Calculated properties

With PET-OMAD-S (machine-learned potential), we obtain for monoclinic ordered ScAgTiSe2.5S1.5 (space group Cm) a B_0 of 69 GPa. With MACE-MPA-0 (machine-learned potential), we obtain for hexagonal Y2LuScO6 (space group P-6m2) a B_0 of 147 GPa. With DFT (PBEsol), we obtain for hexagonal Mg2Cu3P (space group P63/mmc) a B_0 of 107 GPa. With DFT (PBEsol), we obtain for tetragonal WS2O (space group P4/mmm) a B_0 of 137 GPa.